crystal  method  remark  calculated Tauc gap [eV]
non-crystalline As₁₈Sb₃₃Se₄₉  r2SCAN with HSE06's shift  a learned potential made the glass; this method failed a lab check: Tauc gap, between like materials  1.11